Computed values

r²SCAN run on Sn2Te5 in R-3m, (0001) surface finished: surface energy per unit area = 0.0 J/m^2
r²SCAN run on BaGe6N8 in Imm2 finished: total magnetic moment per atom = 0.0 μB per atom
r²SCAN run on cubic Ge₃Sb₄O₁₂ in I4̄3d, no. 220, (321) surface plane (remark: may be polar) finished: surface energy per unit area = 0.9 J/m^2
r²SCAN run on hexagonal CaCdPb in P6̄2m, no. 189, (213̄1) surface plane finished: surface energy per unit area = 0.7 J/m^2
isotropic Eliashberg theory in r²SCAN run on orthorhombic Ti₄SiN₂ in Cmcm, no. 63 finished: r2SCAN superconducting transition temperature from isotropic Eliashberg theory = 0.6 K
PBEsol run on cubic Zr₆PdZn in Pm3̄, no. 200 finished: D_calc = 7.53 g cm⁻³, formation energy ΔEcp relative to the most competing phases = 29 meV per atom, Fermi-level density of states = 1.40 per eV per atom
r²SCAN, intrinsic part, bands filled at 300 K run on monoclinic Ti₄S in P2/c, no. 13 finished: r2SCAN spin Hall conductivity with spin polarization parallel to the spin current = 30 ħ/e S/cm, intrinsic spin Hall conductivity calculated with r²SCAN = -31 ħ/e S/cm
DD-RSH-CAM with spin-orbit coupling run on LaRhF6 in R-3 finished: calculated bandgap difference (lowest direct − fundamental, DD-RSH-CAM) = 0.08 eV
r²SCAN, from the optical spectrum run on SnTe2 in P-3m1 finished: intraband plasma frequency = 6.45 eV
r²SCAN+rVV10 run on monoclinic Ge₃AsP₂ in C2/m, no. 12 finished: D_calc = 4.41 g cm⁻³, formation energy ΔEcp relative to the most competing phases = 1 meV per atom, atomization energy per atom = 3.75 eV/atom
HSE06 run on Hg2SiO4 in Pnma finished: mean atomic volume = 16 Å³/atom
r²SCAN run on orthorhombic Zr₁₂Tl₃Sn in Pmmm, no. 47 finished: E_form = -0.2 eV/atom
HSEsol run on orthorhombic ZrPtGe in Pnma, no. 62 finished: E_form = -1.2 eV/atom
r²SCAN run on hexagonal lead(IV) sulfide (PbS₂) in P6₃mc, no. 186 finished: electron-phonon coupling strength calculated with r2SCAN for 0.1 added electrons per atom = 1.08, logarithmic moment ω_log of the r2SCAN Eliashberg spectral function at a doping level of 0.1 e⁻/atom = 13.8 meV, r2SCAN superconducting transition temperature from anisotropic theory with 0.1 added electrons per atom = 13.3 K, r2SCAN superconducting transition temperature at a doping of 0.1 electrons per atom = 13.1 K
r²SCAN run on orthorhombic Hf₇B₆CN₂ in Cmmm, no. 65 (remark: without scattering by electrons; metallic, and in good metals electrons carry most of the heat; the lattice part leaves out scattering by electrons, so may be too high) finished: lattice contribution to the thermal conductivity at 300 K (directional average, single isotope per element, r2SCAN + BTE) = 26.15 W m-1 K-1
r²SCAN run on tetragonal ZrMo₇ in P4/mmm, no. 123, (111) surface plane finished: work function = 4.0 eV